{"formula": "Ti₅Co₆Ni", "sg": "No. 12", "case": "neutral Ti-on-Co antisite (next to 5 Co, 1 Ni and 7 Ti), simulation box of 24 atoms", "xc": "r2SCAN meta-GGA", "density of states within about 0.4 eV of the Fermi level [states/eV per atom]": 0.659, "spin polarisation near the Fermi level [%]": 27.72, "net spin moment of the cell [μB]": 7.769, "largest spin moment on one atom [μB]": 1.190}
{"formula": "MoNi₇", "sg": "No. 187", "xc": "r²SCAN+rVV10", "density of states within about 0.4 eV of the Fermi level [states/eV per atom]": 1.363}